At the rVV10 level, an ultrathin sheet of trigonal TiSTe (P3m1) (2 layers) shows an avg. NN distance rNN of 2.559 Å, a thickness between the outermost atoms of 9.462 Å and a mean interlayer distance of 6.335 Å.